Computed values

crystal  space group  case  theory  formation energy [eV]
HfTi3Ni3Si5  Pm  neutral Ti vacancy (next to 4 Ni, 6 Si and 2 Ti), 24-atom cell, from the pure elements  r²SCAN  2.22
Ba2Pt6GaGe  R-3m  neutral Ga-on-Pt antisite, 30-atom cell, from the pure elements  GGA-PBEsol  0.28